DFT results

Within PBE+D3(BJ), PbSnP2 in R3m is found to have a V/N of 30 Å3/atom. Au3In4Sn2 in P-3m1 (+2.25% uniaxial strain along [0001], other dimensions held) was studied in PET-OMat-S (machine-learned potential), where its E_strained − E_unstrained equals 2.200 meV per atom and its σ (uniaxial, tension positive) equals 1.256 GPa. Within HSE, Sr2HfRuO6 in C2/m (+4.5% (001) biaxial strain) is found to have a maximum site-projected spin moment of 1.591 μ_B. Rb2CuBiCl6 in P-3m1 was studied in PET-OMat-S (machine-learned potential) (remark: without LO-TO splitting), where its highest Γ-point phonon frequency equals 250 cm-1. Within GW (G₀W₀@PBE), InAlN2 in P3m1 is found to have a theoretical minimum direct band gap of 1.793 eV. As measured, Al0.5In0.5N (alloy, wurtzite, P63mc) has an optical gap of 2.56 eV (film, sputtered on sapphire, degenerate n-type 10^20-10^21 cm-3, Burstein-Moss shifted). Within PET-OMat-S+D3(BJ) (machine-learned potential), Tl4Ga4SSe7 in Pm (+1% (001) biaxial strain) is found to have an E_strained − E_unstrained of 1.326 meV per atom and an average in-plane stress (tensile positive) of 0.770 GPa. Within SevenNet-0 (machine-learned potential), Hg5Se2Te3 in C2 (+3% (001) biaxial strain) is found to have an E_strained − E_unstrained of 6.289 meV per atom and an average in-plane stress (tensile positive) of 0.986 GPa. BiSbAs2O10 in P-1 (+1% (100) biaxial strain) was studied in MACE-MPA-0 (machine-learned potential), where its E_strained − E_unstrained equals 1.135 meV per atom and its average in-plane stress (tensile positive) equals 1.220 GPa. A freestanding sheet of molybdenum ditelluride was studied in PW91, where its VBM depth below vacuum equals 4.9 eV. Ge7Si in P3m1 (+2% (0001) biaxial strain) was studied in GFN1-xTB (tight binding), where its V/N equals 25 Å3/atom. Li2H6SeSO10 in P1 was studied in vdW-DF-C09 (remark: doubtful), where its harmonic average of the effective mass of holes over crystal directions equals 4.325 m₀. Within GGA-PBEsol, In4P2AsSb in P-42m is found to have a frequency of the lowest Γ-point optical mode (negative values denote imaginary frequencies) of 45.20 cm-1.